DFT results

BEEF-vdW predicts that KH2I (space group Pmmn) (remark: doubtful: it relaxed to a cell whose proportions differ from the given one's by over 8%; without LO-TO splitting) has a highest zone-center phonon of 4424 cm⁻¹.
PBEsol gives RaPdI6 (space group R-3m) (remark: without LO-TO splitting) a highest zone-center phonon of 179 cm⁻¹.